formula, case, functional, nearest-neighbour Cl–Mo spacing (minimum) [Å], QTAIM (Bader) atomic charge of the Cl solute [e], expansion normal to the boundary relative to the clean boundary [Å]
bcc Mo Σ9 (114)[11̄0] symmetrical tilt grain boundary containing Cl, "interstitial, 1.19 solute atoms per nm²", r²SCAN, 2.35, -0.90, 0.14